Computed values

Q: What does HSE06 give for Ti on Hf's site in a stack of amorphous HfO2 between TiN(001) electrodes (2.1 Å from the electrode's outer plane at interface 1, at a site bonded to 1 N + 5 O, 8.6×10¹³ per cm²) (remark: one site in one model; only its sign was checked against measurements)?
A: The electron Schottky barrier shift (positive if the effective work function rises) is 0.25 eV.

Task: estimate the PBEsol result for the C_O substitutional defect in the TiN(001)/m-ZrO₂(010)/TiN(001) heterostructure with 5.5 O/nm² in excess (0.8 Å from the electrode's outer plane at interface 1, at a site bonded to 1 Ti + 2 Zr, 9.2×10¹³ per cm²) (remark: one site in one model; the defect moves or rebonds away from this site; includes another atom's leaving its site; includes a wider rearrangement of the stack; only its sign was checked against measurements).
Answer: electron Schottky barrier shift (positive if the effective work function rises) 0.12 eV